DFT results

Ti2Fe4SnC (space group P4/mmm); DFT (PBE); DOS within ~0.4 eV of E_F 0.506 states/eV per atom
AuSb2 (space group Pa-3), Si substituting for Sb, 1 in 16; DFT (PBEsol); DOS within ~0.4 eV of E_F 0.403 states/eV per atom
AuSn2In2 (space group C222); r2SCAN meta-GGA; DOS within ~0.4 eV of E_F 0.372 states/eV per atom
Heusler FeCo2Ge (space group Fm-3m); DFT (PBEsol) (remark: doubtful); DOS within ~0.4 eV of E_F 0.742 states/eV per atom; spin polarization near the Fermi level -44.92 %
gray As (space group R-3m), V_{As}⁰ center, 32-atom simulation cell; r2SCAN meta-GGA; DOS within ~0.4 eV of E_F 0.240 states/eV per atom
Si5C3 (space group P1); DFT (PBEsol) (remark: doubtful: it relaxed to a cell whose proportions differ from the given one's by over 8%); DOS within ~0.4 eV of E_F 0.115 states/eV per atom
MgAl3B8 (space group Pmmm), neutral Mg-on-Al antisite (site 2 of 2), 48-atom cell; DFT (PBEsol); DOS within ~0.4 eV of E_F 0.091 states/eV per atom
TiSn2Se6 (space group R-3), V_{Sn}⁰ center, 36-atom simulation cell; PBE+D3(BJ); DOS within ~0.4 eV of E_F 0.560 states/eV per atom
NiAs-type CrSb (11-20), 4.0 Å thick layer; DFT (PBE); DOS within ~0.4 eV of E_F 0.525 states/eV per atom; spin polarization near the Fermi level 62.66 %; maximum site-projected spin moment 3.213 Bohr magnetons
AgCu2Sn (space group P2_1/m), Fe_{Cu} center (next to 2 Ag, 6 Cu and 4 Sn), Fe doping level: 6.25%; r²SCAN+rVV10; DOS within ~0.4 eV of E_F 0.269 states/eV per atom; spin polarization near the Fermi level -12.53 %; net spin magnetic moment per cell 2.937 Bohr magnetons; maximum site-projected spin moment 2.841 Bohr magnetons
ThCr2Si2-type BaRh2As2 (space group I4/mmm), Cs substituting for Ba, 1 in 5; r2SCAN meta-GGA; DOS within ~0.4 eV of E_F 0.633 states/eV per atom
HfPd2 (space group I4/mmm), Pt substituting for Pd, 1 in 18; DFT (PBE); DOS within ~0.4 eV of E_F 0.538 states/eV per atom
SnSi3C2Ge2 (space group Pmm2), P_{C} center (next to 4 Si), 1 out of 8; DFT-LDA; DOS within ~0.4 eV of E_F 0.273 states/eV per atom
Hf3InN4 (space group Pm-3m), In_{Hf}⁰ center, 64-atom simulation cell; DFT (PBEsol) (remark: doubtful); DOS within ~0.4 eV of E_F 0.327 states/eV per atom
Hf2ZrTiSi8 (space group Pm); DFT (PBEsol); DOS within ~0.4 eV of E_F 0.244 states/eV per atom
TaWS4 (space group P-6m2), Sb_{S} center (next to 3 W), Sb doping level: 6.25%; optB88-vdW; DOS within ~0.4 eV of E_F 0.523 states/eV per atom